First-principles data

1. MnP-type palladium monosilicide: r2SCAN interband contribution to ε2 at 3 eV 15, interband contribution to ε2 at 5 eV 9.6
2. Ta8Co [I4/mmm]: r2SCAN interband contribution to ε2 at 0.5 eV 128, interband contribution to ε2 at 0.75 eV 66, interband contribution to ε2 at 1 eV 41, interband contribution to ε2 at 1.25 eV 29, interband contribution to ε2 at 1.5 eV 24, interband contribution to ε2 at 2 eV 23
3. Ca2SnSbN [P4/mmm]: r2SCAN interband contribution to ε2 at 0.5 eV 33, interband contribution to ε2 at 0.75 eV 32, interband contribution to ε2 at 1 eV 31, interband contribution to ε2 at 1.25 eV 25, interband contribution to ε2 at 1.5 eV 22, interband contribution to ε2 at 2 eV 15
4. Zr₂ZnSi₂ [C2/m]: r2SCAN interband contribution to ε2 at 3 eV 16, interband contribution to ε2 at 5 eV 12
5. antiperovskite Mn₃PdN: r2SCAN interband contribution to ε2 at 0.5 eV 45, interband contribution to ε2 at 0.75 eV 26, interband contribution to ε2 at 1 eV 27, interband contribution to ε2 at 1.25 eV 26, interband contribution to ε2 at 1.5 eV 17, interband contribution to ε2 at 2 eV 15
6. A15 Ta₃Sn: r2SCAN interband contribution to ε2 at 3 eV 16, interband contribution to ε2 at 5 eV 12
7. CaZnBi₂ [P4/nmm]: r2SCAN+rVV10 interband contribution to ε2 at 0.5 eV 31, interband contribution to ε2 at 0.75 eV 13, interband contribution to ε2 at 1 eV 6.4, interband contribution to ε2 at 1.25 eV 5.5, interband contribution to ε2 at 1.5 eV 8.2, interband contribution to ε2 at 2 eV 13
8. AgAuTe₂ [C2/m]: r2SCAN+rVV10 interband contribution to ε2 at 0.5 eV 48, interband contribution to ε2 at 0.75 eV 43, interband contribution to ε2 at 1 eV 46, interband contribution to ε2 at 1.25 eV 23, interband contribution to ε2 at 1.5 eV 13, interband contribution to ε2 at 2 eV 13